First-principles data

Within r2SCAN+rVV10, HfCp2Me2 adsorbed on amorphous SiO2 with 4.1 Si-CH3 per nm² (molecular adsorption, coverage 0.69 nm⁻²) (remark: one small patch, and a learned potential made the glass) is found to have a closest nonbonded contact between adsorbate H and surface O of 2.36 Å.